Computed values

wurtzite aluminum nitride in P6₃mc, (101̄0) surface, 10.9 Å thick film by MS2 (remark: doubtful: it includes the strain energy of another functional's geometry) → surface energy σ 2.31 J m-2
Ga₃AsSb₂ in P3m1, (112̄0) surface, 4.3 Å thick film by PBE → surface energy σ 0.36 J m-2
HfMoN₂O₂ in C2/m, (001) surface, 13.0 Å thick film by WC (remark: doubtful: it includes the strain energy of another functional's geometry) → surface energy σ 0.61 J m-2
dipotassium sulfide (K₂S) in Fm3̄m, (111) surface, 8.6 Å thick film by r2SCAN → surface energy σ 0.20 J m-2
Ga₂NAs in C2/m, (110) surface, 3.4 Å thick film by PBEsol → surface energy σ 0.67 J m-2
ordered Mg₀.₅Hg₀.₅Se in R3m, (112̄0) surface, 8.6 Å thick film by SevenNet-0 (machine-learned potential) → surface energy σ 0.28 J m-2
MgZnO2 in R-3m, (10-10) surface, 5.2 Å film by SevenNet-l3i5 (machine-learned potential) → surface energy σ 1.44 J m-2
ordered In₀.₅Al₀.₅As₀.₅Sb₀.₅ in P3m1, (112̄0) surface, 13.0 Å thick film by MACE-MPA-0 (machine-learned potential) → surface energy σ 0.45 J m-2
Zr2NbMoC4 in C2/m, (010) surface, 8.0 Å film by MACE-MPA-0 (machine-learned potential) → surface energy σ 2.69 J m-2
sodium cuprate(III) (NaCuO₂) in C2/m, (100) surface, 8.6 Å thick film by PBE+U (remark: doubtful: it includes the strain energy of another functional's geometry) → surface energy σ 0.33 J m-2
ordered Ga₀.₅Al₀.₅Bi in P3m1, (112̄0) surface, 11.2 Å thick film by PBE (remark: doubtful: it includes the strain energy of another functional's geometry) → surface energy σ 0.30 J m-2
ordered Ta₀.₆Nb₀.₄ in C2/m, (001) surface, 10.3 Å thick film by PBE (remark: doubtful: it includes the strain energy of another functional's geometry) → surface energy σ 2.34 J m-2
silicon dioxide (SiO₂) in P2₁, (100) surface, 4.3 Å thick film by r2SCAN → surface energy σ 0.67 J m-2 [measured: SiO2 (amorphous): mean surface energy = 0.26 J/m² (siloxane (Si-O-Si) surface)]
copper diphosphide (CuP₂) in P2₁/c, (001) surface, 10.5 Å thick film by PBE → surface energy σ 1.13 J m-2
YbMg₂Sb₂ in P3̄m1, (0001) surface, 7.4 Å thick film by r²SCAN+D3(BJ) (remark: doubtful: it includes the strain energy of another functional's geometry) → surface energy σ 0.73 J m-2
PbSnSe₂ in R3̄m, (112̄0) surface, 8.7 Å thick film by r2SCAN → surface energy σ 0.22 J m-2
gamma-MoC in P-6m2, (11-20) surface, 5.8 Å film by PBE (remark: doubtful: it includes the strain energy of another functional's geometry) → surface energy σ 3.52 J m-2
ordered CdS₀.₅Se₀.₅ in R3̄m, (112̄0) surface, 7.9 Å thick film by PET-OMAD-S (machine-learned potential) → surface energy σ 0.58 J m-2
rock-salt titanium mononitride, (001) surface, 8.4 Å thick film by PBEsol → surface energy σ 1.56 J m-2
ordered Ga₀.₄Al₀.₆P₀.₆As₀.₄ in Imm2, (100) surface, 7.9 Å thick film by PBE → surface energy σ 0.74 J m-2
rock-salt magnesium selenide in Fm3̄m, (001) surface, 5.4 Å thick film by PBE (remark: doubtful: it includes the strain energy of another functional's geometry) → surface energy σ 0.33 J m-2
ZrTiSi4 in F222, (110) surface, 6.4 Å film by PBE → surface energy σ 1.96 J m-2
β-silver(I) telluride in P2₁/c, (010) surface, 6.6 Å thick film by PBEsol → surface energy σ 0.31 J m-2
vacancy-ordered double perovskite cesium hexabromoplatinate, (110) surface, 7.5 Å thick film by PBEsol → surface energy σ 0.10 J m-2
MnAu₂ in I4/mmm, (001) surface, 13.0 Å thick film by PET-OMat-S (machine-learned potential) → surface energy σ 1.17 J m-2
TaIrSi2 in Pmn21, (100) surface, 4.1 Å film by PBE → surface energy σ 1.33 J m-2
InGaNAs in R3m, (112̄0) surface, 5.6 Å thick film by PBE+D3 (remark: doubtful: it includes the strain energy of another functional's geometry) → surface energy σ 0.35 J m-2
titanium orthosilicate (TiSiO₄) in Pmn2₁, (100) surface, 8.5 Å thick film by PBE → surface energy σ 1.26 J m-2
scheelite hafnium germanate, (001) surface, 7.8 Å thick film by LDA (remark: doubtful: it includes the strain energy of another functional's geometry) → surface energy σ 1.54 J m-2
SiC in P3m1, (11-20) surface, 6.2 Å film by Tersoff (force field) → surface energy σ 2.34 J m-2 [measured: SiC (phase not stated): mean surface energy = 2.8 J/m² (ceramic)]
thallium monoselenide (TlSe) in I4/mcm, (101) surface, 10.3 Å thick film by PET-OMAD-S (machine-learned potential) (remark: doubtful: the cells may differ in a second way, such as a distortion that only some of them made, so their differences needn't come from the stated change) → surface energy σ 0.33 J m-2
SnGeSTe in Cm, (010) surface, 6.3 Å film by BLYP (remark: doubtful: it includes the strain energy of another functional's geometry) → surface energy σ 0.15 J m-2